Computed values

compound & case & method & remark & lower limit of the decimal logarithm of the uptake rate on Co covered with H relative to that on SiOCH at 150 °C & upper limit of log10 of the uptake rate on H-covered Co over that on SiOCH at 150 °C \\
\hline
Co(0001), with a full layer of H in fcc hollows versus methylated amorphous SiO2 (a model of SiOCH), with 2.8 Si-CH3 and 1.4 OH per nm² & initial uptake of bis(ethylcyclopentadienyl)ruthenium with no inhibitor, 10 Pa precursor partial pressure & transition-state theory on rev-vdW-DF2//r2SCAN+rVV10 (no better than guessing on published processes) & this method missed its lab check on sticking probabilities; first steps on ideal surfaces, not a film's selectivity; one patch of a glass that a learned potential made; the limits are for a further step that takes 1 s or no time; the slab may have a lower form; this approach missed its lab check on selectivity; uptake on H-covered Co may be too high; uptake on SiOCH may be too high & 1.2 & 4.2 \\